Within r²SCAN with a full core hole, an O atom (neighbours Zn at 1.92 Å (which has 4 O), Zn at 2.03 Å (4 O), In at 2.09 Å (6 O), In at 2.28 Å (6 O); 1.77 Å from the defect) at an O vacancy (charge +2; the missing O was bonded to 1 In, 1 Ga and 2 Zn; nearest metals Zn at 1.6 Å, In at 2.3 Å, Zn at 2.3 Å, Ga at 2.7 Å and In at 3.4 Å) in amorphous InGaZnO4 quenched at 270 K/ps (convolved with a 1 eV broadening function, energies calibrated on the observed peak of ZnO) (remark: such values missed their lab check; a learned potential made the glass) is found to have a rising-edge energy at 0.25 Mb in the O K-edge absorption spectrum of 531.86 eV, a spectral centroid E_c of the oxygen K-edge absorption in the range 528 to 548 eV of 538.53 eV, an energy of the 1st of 3 peaks in the oxygen K-edge X-ray absorption spectrum of 533.7 eV, an O K-edge XAS peak position (peak 2 of 3) of 537.0 eV and an O K-edge absorption peak energy (3rd of 3 peaks) of 541.7 eV.